First-principles data

cubic hafnium ruthenium carbide Hf2Ru6C in Fm-3m, no. 225
functional: r²SCAN
DOS near EF (about ±0.4 eV): 0.923 states/eV per atom

tetragonal Rh2PtSn intermetallic in P4/mmm, no. 123, V(Rh)⁰, 32-atom cell
functional: r2SCAN+SOC
DOS near EF (about ±0.4 eV): 0.822 states/eV per atom

SrRhGe2Si in I4mm
functional: PBEsol
DOS near EF (about ±0.4 eV): 0.369 states/eV per atom

orthorhombic Ni5AuSn2 intermetallic in Ama2, no. 40, Sn(Au)⁰, 48-atom cell
functional: HSE06
DOS near EF (about ±0.4 eV): 0.395 states/eV per atom

monoclinic zirconium tritelluride (ZrTe3) in P2_1/m, no. 11, Se(Te) (site 3 of 3), 1 in 24
functional: r2SCAN+D3(BJ)
DOS near EF (about ±0.4 eV): 0.265 states/eV per atom

BaMn3O6 in C2/m, N substituting for O (site 6 of 7), 1 in 24
functional: HSE06
remark: not the ground state; doubtful: the cell isn't fully relaxed
DOS near EF (about ±0.4 eV): 0.004 states/eV per atom
net spin magnetisation per cell: 43 μB
maximum local spin moment: 3.487 μB

tetragonal NiAl8 intermetallic in I4/mmm, no. 139, Sn(Al) (next to 11 Al and 1 Ni), 1 in 24
functional: r²SCAN
DOS near EF (about ±0.4 eV): 0.379 states/eV per atom

monoclinic Mg4Ce2PtNi intermetallic in Pm, no. 6
functional: mBEEF
remark: doubtful: the average over energy may be far from the value at the Fermi level itself, and can even change the other way
DOS near EF (about ±0.4 eV): 1.082 states/eV per atom
spin polarisation near the Fermi level: 49.27 %

rhombohedral Ba6IrPt2 intermetallic in R-3, no. 148
functional: PBEsol
DOS near EF (about ±0.4 eV): 0.658 states/eV per atom

TiMoS2Te2 in P-6m2, Sb substituting for Mo, 1 in 4
functional: HSE06
DOS near EF (about ±0.4 eV): 0.277 states/eV per atom

tetragonal WPd9Zn2 intermetallic in P4/mmm, no. 123, Au(Pd) (site 3 of 4), 11.1% Au
functional: vdW-DF-cx
DOS near EF (about ±0.4 eV): 0.530 states/eV per atom

orthorhombic titanium monoboride (TiB) in Pnma, no. 62, Pb(Ti), 6.25% Pb
functional: r²SCAN
DOS near EF (about ±0.4 eV): 0.444 states/eV per atom

trigonal C2Hf2NTa in P3m1, no. 156, V(Hf)⁰ (next to 3 C and 3 N), 54-atom cell
functional: r2SCAN+SOC
DOS near EF (about ±0.4 eV): 0.211 states/eV per atom

AlB2-type zirconium diboride, substitutional vanadium impurity at the zirconium site, 1 in 8
functional: PBEsol
DOS near EF (about ±0.4 eV): 0.178 states/eV per atom

tetragonal AuCu2S4Si in I-42m, no. 121, V(Au)⁰, 32-atom cell
functional: PBEsol
remark: doubtful: the average over energy may be far from the value at the Fermi level itself, and can even change the other way
DOS near EF (about ±0.4 eV): 0.556 states/eV per atom

tetragonal barium strontium indium oxide Ba2SrInO in P4/mmm, no. 123, Rb(Ba), 1 in 12
functional: mBEEF
DOS near EF (about ±0.4 eV): 0.624 states/eV per atom